NaSbSTe (space group Pmm2)
functional: LDA
remark: doubtful: it includes the strain energy of another functional's geometry
formation energy: -0.46 eV per atom

beta-LiAl (space group Fd-3m)
functional: PBEsol
formation energy: -0.18 eV per atom
lab value: formation enthalpy = -13 kcal/mol (298 K)

Sc2GaN3 (space group P4/mmm)
functional: AM05
remark: doubtful: it includes the strain energy of another functional's geometry
formation energy: -1.53 eV per atom

LaGa2BO6 (space group R32)
functional: MACE-MPA-0 (machine-learned potential)
formation energy: -2.17 eV per atom

L12 Fe3Ga (space group Pm-3m)
functional: PBEsol
formation energy: -0.13 eV per atom

Zr6MnTe2 (space group P-62m)
functional: MACE-MPA-0 (machine-learned potential)
formation energy: -0.52 eV per atom

Na2Nb4O11 (space group C2/m)
functional: SevenNet-0+D3(BJ) (machine-learned potential)
formation energy: -2.48 eV per atom

NbPtSe4 (space group P2/m)
functional: PBE+D3(BJ)
formation energy: -0.44 eV per atom

MnZnTiO4 (space group Imma)
functional: PBE
formation energy: -2.09 eV per atom

ordered In0.5Al1.5O3 (space group R3)
functional: r²SCAN
remark: doubtful: it includes the strain energy of another functional's geometry
formation energy: -2.85 eV per atom

GaLuO3 (space group R3)
functional: r²SCAN
formation energy: -2.80 eV per atom

HfSi5N8 (space group Pm)
functional: PET-OMat-S+D3(BJ) (machine-learned potential)
formation energy: -1.21 eV per atom

NaAgIBr (space group R3m)
functional: rSCAN
formation energy: -1.08 eV per atom

SiGe (space group Pmm2)
functional: rSCAN
remark: doubtful: it includes the strain energy of another functional's geometry
formation energy: 0.01 eV per atom

HfTi2Nb2N5 (space group R3m)
functional: SevenNet-0 (machine-learned potential)
formation energy: -1.45 eV per atom

CoAu2Ag (space group I4/mmm)
functional: PBE
formation energy: 0.21 eV per atom

Ta2MoHg (space group Fm-3m)
functional: PET-OMat-S (machine-learned potential)
formation energy: 0.33 eV per atom

LaLuSc2O6 (space group P-3m1)
functional: r²SCAN
formation energy: -3.79 eV per atom

CaBiO3 (space group P21/c)
functional: MS2
remark: doubtful: it includes the strain energy of another functional's geometry
formation energy: -2.00 eV per atom

potassium thioantimonate (space group R3c)
functional: PBE
formation energy: -0.89 eV per atom

Ge3Se2S4 (space group P-1)
functional: r2SCAN+D3(BJ)
formation energy: -0.29 eV per atom

CaSrTi2O6 (space group Fm-3m)
functional: r²SCAN
remark: doubtful: it includes the strain energy of another functional's geometry
formation energy: -3.46 eV per atom

L12 NiPd3
functional: SevenNet-0 (machine-learned potential)
formation energy: 0.02 eV per atom

MgSnO2 (space group P4/nmm)
functional: LDA
formation energy: -1.89 eV per atom

PtCo2Si6 (space group Immm)
functional: revPBE
remark: doubtful: it includes the strain energy of another functional's geometry
formation energy: -0.39 eV per atom

Ag2CeAs2 (space group P-3m1)
functional: PBE
formation energy: -0.60 eV per atom

TaWO4 (space group Cmmm)
functional: PBEsol
formation energy: -2.29 eV per atom

Ce2NAs (space group P3m1)
functional: PBEsol
formation energy: -0.87 eV per atom

Mn3IrAl3Sn (space group P-6m2)
functional: LDA
remark: doubtful: it includes the strain energy of another functional's geometry
formation energy: -0.01 eV per atom

Fe7Pt8Ni (space group Cmmm)
functional: SevenNet-0 (machine-learned potential)
formation energy: -0.17 eV per atom

V3MoO6 (space group R3)
functional: r2SCAN+rVV10
remark: doubtful: it includes the strain energy of another functional's geometry
formation energy: -2.47 eV per atom

Ni3GaBi (space group P-6m2)
functional: r2SCAN+rVV10
remark: doubtful: it includes the strain energy of another functional's geometry
formation energy: 0.10 eV per atom